We ran MACE-MPA-0 (machine-learned potential) on 9R-BaGeO3 in R-3m and found that its G_VRH is 61.29 GPa, its aggregate Young's modulus Y (VRH) is 153.3 GPa, its ΔE relative to P63/mmc is -10.48 meV atom⁻¹, its isotropic Poisson ratio (VRH) is 0.250, its speed of sound (longitudinal, polycrystalline) is 5.420 km s⁻¹ and its aggregate shear-wave velocity VS is 3.128 km s⁻¹.
We ran PET-OMAD-S (machine-learned potential) on In3SbS3 in R3c and found that its G_VRH is 20.25 GPa, its aggregate Young's modulus Y (VRH) is 52.85 GPa, its elastic stiffness c11 is 79.77 GPa, its elastic stiffness c12 is 24.98 GPa, its elastic stiffness c13 is 33.27 GPa and its elastic stiffness c33 is 64.18 GPa.
When CuNiSi2 in Pmn21 is calculated with PET-OMat-S (machine-learned potential), the G_VRH is 38.81 GPa and the aggregate Young's modulus Y (VRH) is 106.1 GPa.
We ran LDA on CuAu-type In0.5Ga0.5P and found that its G_VRH is 42.42 GPa, its aggregate Young's modulus Y (VRH) is 108.0 GPa, its elastic stiffness c11 is 143.4 GPa, its elastic stiffness c12 is 32.69 GPa and its elastic stiffness c13 is 60.25 GPa.
When Al2Ba in Fd-3m is calculated with PET-OMat-S (machine-learned potential), the G_VRH is 37.94 GPa, the aggregate Young's modulus Y (VRH) is 88.01 GPa, the elastic stiffness c11 is 92.08 GPa, the elastic stiffness c12 is 18.66 GPa, the elastic stiffness c44 is 38.78 GPa and the isotropic Poisson ratio (VRH) is 0.160.
We ran SevenNet-l3i5 (machine-learned potential) on Al2Ga2InP5 in Imm2 and found that its G_VRH is 39.04 GPa and its aggregate Young's modulus Y (VRH) is 98.98 GPa.
When ordered Ge0.2Si0.8C in P3m1 is calculated with PET-OMAD-S (machine-learned potential), the G_VRH is 167.9 GPa, the aggregate Young's modulus Y (VRH) is 396.0 GPa, the elastic stiffness c11 is 454.7 GPa, the elastic stiffness c12 is 104.2 GPa, the elastic stiffness c13 is 57.20 GPa and the elastic stiffness c33 is 506.7 GPa.
We ran PET-OMat-S (machine-learned potential) on TaNbSb2 in Imm2 and found that its G_VRH is 60.46 GPa, its aggregate Young's modulus Y (VRH) is 157.2 GPa, its isotropic Poisson ratio (VRH) is 0.299, its speed of sound (longitudinal, polycrystalline) is 4.604 km s⁻¹, its aggregate shear-wave velocity VS is 2.463 km s⁻¹ and its elastic Debye temperature θD is 294.3 K.